DFT results

As2BaO8Ti [C2/m, no. 12] / MACE-MPA-0 (machine-learned potential) / mean atomic volume 15.7 Å3/atom
CuGeTi2 [P4/mmm, no. 123], (001) plane strained biaxially by +1% / r2SCAN+rVV10+SOC / mean atomic volume 14.7 Å3/atom
S2Se5TeTi4 [P3m1, no. 156] / rVV10 / mean atomic volume 22.4 Å3/atom
Al2IrPt2 [P-3m1, no. 164], at a pressure of 5 GPa / r²SCAN / mean atomic volume 14.8 Å3/atom
K2LiNaSe4Zn2 [C222, no. 21] / r2SCAN+SOC / mean atomic volume 24.5 Å3/atom
CKNO [R3m, no. 160] / WC / mean atomic volume 19.9 Å3/atom
Be2Se3TeZn2 [Pm, no. 6] / PBEsol / mean atomic volume 20.8 Å3/atom
Ba2SSe [P4/mmm] / LDA / mean atomic volume 32.6 Å3/atom